Simulation summary

Q: What does DD-PBE0 on HSE06 geometries give for Hf substituting for Al adjacent to Zn substituting for Al (Hf(Al)–Zn(Al)) in AlN (aluminium nitride) (charge -1, spin 1/2, about Cs symmetry, nucleus: Al with 4 N at 1.89 to 1.93 Å, 2.99 Å from the atom with the most spin, mean of 2 alike) (remark: the isotropic part lacks core polarization)?
A: The ²⁷Al isotropic hyperfine coupling constant is 11.1 MHz and the ²⁷Al anisotropic hyperfine constant b (A∥ = a + 2b) is 7.83 MHz.

Task: estimate the HSE06 result for Hf substituting for Al adjacent to the H interstitial (Hf(Al)–Hᵢ) in corundum (aluminum(III) oxide) (charge -1, spin 1/2, about C1 symmetry, nucleus: Al with 6 O at 1.83 to 2.00 Å, 2.89 Å from the atom with the most spin) (remark: the isotropic part lacks core polarization).
Answer: ²⁷Al isotropic hyperfine coupling constant 17.5 MHz and ²⁷Al anisotropic hyperfine constant b (A∥ = a + 2b) 0.50 MHz